First-principles data

compound & space group & functional & remark & ratio of bulk modulus to shear modulus & compressional wave velocity [km s⁻¹] & S-wave velocity VS [km s⁻¹] & Debye-averaged speed of sound [km s⁻¹] & θD [K] & theoretical minimum κL [W m⁻¹ K⁻¹] \\
\hline
Sr2Pd6As5 & I4/mmm & r2SCAN & metallic, and in good metals electrons carry most of the heat & 2.85 & 4.27 & 2.09 & 2.34 & 261 & 0.66 \\
C12H20N2O2 & C2/c & r²SCAN+rVV10 & - & 1.93 & 3.76 & 2.08 & 2.32 & 348 & 1.1 \\
Ag3In8Ga & Pm-3m & r2SCAN & metallic, and in good metals electrons carry most of the heat & 3.58 & 3.11 & 1.40 & 1.58 & 163 & 0.39 \\
Pd2BiSb & P-6m2 & r2SCAN & metallic, and in good metals electrons carry most of the heat & 3.75 & 3.72 & 1.65 & 1.86 & 199 & 0.50 \\